Simulation summary

Task: estimate the r2SCAN+rVV10 result for the reaction S-S + HCl → S-Cl + H-S of one molecule with one S-S bond in non-crystalline GeS$_2$ (at one 2.06 Å bond picked as typical, with the attacked S bonded to 1 S and 1 Ge, and the leaving S to 1 S and 1 Ge at an angle of 100° to the bond, in the product) (remark: a learned potential made the glass; the molecule splits at another bond first).
Answer: interatomic distance between the attacked and leaving sulfur atoms 3.11 Å, internuclear distance r between the attacked sulfur and the chlorine of the attacking molecule 2.01 Å, separation of the migrating hydrogen from the molecule-derived chlorine 5.55 Å and distance between the leaving-group sulfur and the transferring hydrogen 1.37 Å